Calculated properties

According to HSE06 on r²SCAN+rVV10 geometries, the head-to-tail 90° domain wall on the (011) plane in Pca21 ZrO2 (a twin that exchanges b and c, by the operation (a,c,-b)) (remark: not checked against measurements) has a σ_DW of 514.6 mJ/m² and a coherent domain-wall motion barrier per step, with O kept in its cation tetrahedron of 85.6 mJ/m².
At the HSE06 on r²SCAN+rVV10 geometries level, the 180° (100) wall between ferroelectric domains of Pca21 orthorhombic Hf0.5Zr0.5O2 (with the tetragonal pattern reversed and the polar layers in register, cations ordered in planes that alternate along a) (remark: not checked against measurements) shows a σ_DW of 294.8 mJ/m² and an E_b for moving the whole wall by one step via oxygen crossing the cation plane of 48.7 mJ/m².
According to r2SCAN, the 180° (010) wall between ferroelectric domains of Pca21 orthorhombic HfO2 (with the tetragonal pattern kept and the polar layers shifted by half a cell, strained across the polar axis by 0% along a and -1.5% along b) (remark: not checked against measurements) has a σ_DW of 418.6 mJ/m², a coherent domain-wall motion barrier per step, with O kept in its cation tetrahedron of 58.4 mJ/m² and a polarization jump across the domain wall, O kept within its cation tetrahedron of 109.1 μC cm⁻².